{"formula": "strontium hafnium ruthenium oxide (Sr3HfRuO7)", "sg": "I4mm", "xc": "r2SCAN meta-GGA", "site-projected magnetic moment of Ru [μ_B]": 1.19}
{"formula": "UB3H12", "sg": "Fm-3c", "xc": "r2SCAN meta-GGA", "site-projected magnetic moment of U [μ_B]": 2.40}
{"formula": "AmHF10B2", "sg": "P21/m", "xc": "r2SCAN meta-GGA", "site-projected magnetic moment of Am [μ_B]": 5.37}
{"formula": "copper iron oxide (Cu6FeO8)", "sg": "Fm-3m", "xc": "r2SCAN+U", "site-projected magnetic moment of Fe [μ_B]": 4.07}